* BiZn2Sr2AsF2 [Imma]: r²SCAN average electron effective mass 0.20 m_0
* AlFe3Y2 [P6_3/mmc], neutral antisite yttrium on the iron sublattice, 36 atoms per supercell: GGA-PBEsol N(E) within ~0.4 eV of EF 0.975 states/eV per atom, spin polarisation near the Fermi level -22.49 %, M_tot per cell 20.71 μ_B, largest single-site spin moment (m_max) 1.668 μ_B